Calculated properties

V2N in P-31m, Hf on V's site
functional: PBEsol on r2SCAN geometries
remark: not checked against measurements
Hf impurity formation energy, referenced to bulk Hf and bulk V: 0.41 eV

H₃PO₄-driven Si-O bond rupture in SiF-O at a corner of the triangular prism Si₆O₉, along the edge between its two triangles, with H on the other corners, in water (cluster model of SiO₂), 3 additional explicit water molecules, 1 M etchant, associative mechanism
functional: PBE0-D3(BJ)/SMD//B3LYP-D4
remark: this method missed its lab check; the vibrations don't confirm a saddle
Δ‡G at 25 °C (greatest increase from the reactants or any preceding local minimum): 67.7 kJ/mol
log10(k_Eyring/s⁻¹) per bond at 25 °C with 1 mol/L etchant: 0.9

gaseous CoCp(CO)(SMe2), name: carbonyl(cyclopentadienyl)(dimethyl sulfide)cobalt
functional: ωB97M-V//ωB97X-D3(BJ)
remark: not checked against measurements; the double hybrid and the other functionals disagree; a ground state's spin is unsure
vertical ionization energy: 6.14 eV
AIE: 5.77 eV

amorphous form of Ga₂O₃, Ga atom (bonded to 5 O; 3.63 Å from the defect) at an O vacancy holding two H (charge +2; as one H on metal and a hydroxyl; the missing O was bonded to 3 Ga; nearest metals Ga at 1.8 Å, Ga at 1.8 Å, Ga at 2.3 Å, Ga at 2.9 Å and Ga at 3.3 Å)
functional: r2SCAN
remark: not checked against measurements; a learned potential made the glass; without the cell's charged background, about 0.2 eV higher per unit of positive charge; with the core hole its sign may differ
Ga 1s XPS binding energy shift (initial-state approximation) referenced to the mean of all Ga sites in the defect-free film: 0.26 eV
initial-state chemical shift of the Ga 1s XPS binding energy from the same atom's defect-free value: 0.06 eV

reaction Ir(EtCp)(chd)* → Ir(EtCp)* + chd* on Ir(111) precovered with 3.7 NH per nm², 1.61 nm² cell, chd: 1,3-cyclohexadiene
functional: rev-vdW-DF2
remark: the layer has a lower arrangement that the search missed; the search may have missed a lower arrangement of the layer; DFT didn't follow the whole path
Ir-C separation at the saddle point for the dissociating bond: 2.09 Å
TS imaginary mode frequency with a frozen slab (absolute value): 125 1/cm
net atomic Bader charges summed over the adsorbate in the transition state: 0.03 e
ZPE correction to Ea,fwd: -0.10 eV

β-Si₃N₄(0001) surface with 6.0 NH₂ and 6.0 NH groups per nm², etch step (*N)2(*NH)SiF + HF(g) + iPrOH(g) → (*N)2SiF2···*NH2 + CH3(CH(CH3)(OH))(g) (HF adding across the Si-N back bond (to *NH), with iPrOH as the proton's relay), cell area 1.50 nm²
functional: ωB97M-V//r2SCAN+rVV10 with a CCSD(T) cluster correction
remark: r2SCAN+rVV10 missed its lab check on barriers
E(TS) − E(adsorbed state): 1.50 eV
ETS relative to the separated reactants: 0.24 eV
activation energy of the reverse reaction, measured from the adsorbed products: 0.67 eV
overall energy barrier, desorption included (largest energy rise from any state to any later state): 1.54 eV

uncharged 180° domain wall in a CuInP2S6-type monolayer of CuSbP2S6, started between two rows of mobile ions, two walls per 4 cells
functional: r2SCAN+rVV10
remark: not checked against measurements; the wall may be at a saddle, and functionals differ widely
domain wall formation energy (< 0 when stripe domains are lower in energy): -1.71 meV/Å
wall width from the steepest gradient between rows: 5.6 Å
maximum polar displacement between domain walls normalized to the single-domain value: 0.98

Zn₄SeS₃ in P4̄3m, #215, substitutional Bi on the Zn site, ordered alloy, elemental reference states for all atomic chemical potentials
functional: r2SCAN with HSE06 band edges
remark: not converged with the cell's size; not checked against measurements
formation energy (EF = Eg/2): 2.65 eV
most stable charge state with the Fermi level at midgap: 1 e